Ga3AlB2N6 [Cm]
functional: DFT-LDA
calculated band gap: 1.62 eV

MoNb5N6 [No. 38]
functional: PET-OMAD-S (machine-learned potential)
shear modulus (Hill average): 170.1 GPa
Young's modulus (Hill average): 429.7 GPa

Ag5Ge2 [R-3m], -0.5% biaxial strain in the (10-10) plane
functional: GGA-PBEsol
density of states within about 0.2 eV of the Fermi level: 0.315 states/eV per atom
energy relative to the unstrained cell: 0.192 meV/atom
mean in-plane stress, positive in tension: -0.308 GPa

WSeTe, 2D slab, biaxially strained in plane by +2%
functional: Stillinger-Weber (force field)
energy relative to the unstrained cell: 10.24 meV/atom
mean in-plane stress, positive in tension: 2.337 N/m

BiScO3 [R3m]
functional: GGA-PBEsol
energy relative to the P4mm structure: -43.16 meV/atom

Pb3AsPO8 [No. 160]
functional: rev-vdW-DF2
density: 7.724 g/cm³
mean distance to the nearest neighbour: 1.822 Å
lattice constant a: 5.591 Å
lattice constant c: 20.38 Å
mean distance from the As site to its 4 nearest neighbours: 1.717 Å

HgMn2S3 [No. 44], spin-polarized, FM
functional: GGA-PBE
volume: 23.6 Å³ per atom

Al3PAsSb [No. 44]
functional: GGA-PBEsol
remark: doubtful
mean electronic relative permittivity: 10.28
long-wavelength refractive index (mean over directions): 3.206

MoWSe4 [P-6m2]
functional: PET-OMAD-S (machine-learned potential)
remark: doubtful: it includes the strain energy of another functional's geometry
formation energy: -0.65 eV per atom

SnO2, sheet
functional: GGA-PBE
electron affinity: 6.53 eV

ordered Sc0.625In0.25Ga0.125N [No. 8], uniaxial strain ε = +1.5% along [100]
functional: PET-OMAD-S+D3(BJ) (machine-learned potential)
energy relative to the unstrained cell: 2.692 meV/atom
uniaxial stress, positive in tension: 5.240 GPa

PbMgO2, 2D slab, biaxially strained in plane by -1.5%
functional: rSCAN
remark: doubtful
ionization potential: 4.40 eV